Simulation summary

Calculations on Sr8Co3MnGa4As4O12 (P-42m) with r2SCAN meta-GGA yield a density of 5.81 g/cm³, an E_hull (compound itself excluded from the hull) of 25 meV atom⁻¹, a cohesive energy (E_coh) of 4.84 eV atom⁻¹ and a density of states at the Fermi energy of 0.16 per eV per atom.

Calculations on Sb2SiS6 (Pnn2) with r2SCAN+rVV10 yield a density of 3.14 g/cm³, an E_hull (compound itself excluded from the hull) of 41 meV atom⁻¹ and a cohesive energy (E_coh) of 3.59 eV atom⁻¹.

Calculations on triclinic Ag1 Ga1 O5 Si1 (P1, No. 1) with r2SCAN meta-GGA yield a density of 4.51 g/cm³, an E_hull (compound itself excluded from the hull) of 69 meV atom⁻¹, a cohesive energy (E_coh) of 4.85 eV atom⁻¹ and a density of states at the Fermi energy of 0.11 per eV per atom.

With r2SCAN meta-GGA, we obtain for rhombohedral Co2 Pt1 Sc1 (R-3m, No. 166) a density of 10.12 g/cm³, an E_hull (compound itself excluded from the hull) of 173 meV atom⁻¹, a cohesive energy (E_coh) of 5.28 eV atom⁻¹ and a density of states at the Fermi energy of 0.45 per eV per atom.